First-principles data

At the HISS level, C_Hf near the a-HfO₂/a-SiO₂ interface (0.1 Å into the amorphous SiO2 from interface 2, at a site bonded to 7 O) (remark: one site in one model; includes a wider rearrangement of the stack; not converged with the cell's size; the same calculation in HSE06 missed its lab check) shows an effective correlation energy U (charge 0) of 4.20 eV, an effective correlation energy U (charge -1) of -1.95 eV, an effective correlation energy U (charge -2) of 2.61 eV and an effective correlation energy U (charge -3) of -1.07 eV. According to r²SCAN, interstitial C near the interface of SiO2 on the polar faces of 4H-SiC (model 3) (0.6 Å into the amorphous SiO2 from interface 2, the C face, (000-1), of 4H-SiC against SiO2, bonded to 1 C + 1 O at charge +2, bonded to 1 C + 1 H + 2 Si at charge -2) (remark: one site in one model; includes a wider rearrangement of the stack; the defect moves or rebonds away from this site; not converged with the cell's size; the same calculation in HSE06 missed its lab check) has an effective correlation energy U (charge +1) of 0.65 eV and an effective correlation energy U (charge 0) of 1.68 eV. According to HISS, interstitial H near the SiO₂/Si(110) interface (0.3 Å into the Si from interface 1, bonded to 1 Si at charge +1, bonded to 1 Si at charge -1) (remark: one site in one model; its rebonding leaves an atom further out short of a bond; the same calculation in HSE06 missed its lab check) has an effective correlation energy U (charge 0) of -0.58 eV. At the HISS level, interstitial O near the interface of SiO2 on the polar faces of GaN (0.8 Å into the amorphous SiO2 from interface 1, the Ga face, (0001), of GaN against SiO2, bonded to 2 Ga + 1 Si at charge +1, bonded to 1 Ga + 1 Si at charge -2) (remark: one site in one model; the defect moves or rebonds away from this site; the same calculation in HSE06 missed its lab check) shows an effective correlation energy U (charge 0) of 1.95 eV and an effective correlation energy U (charge -1) of -0.31 eV.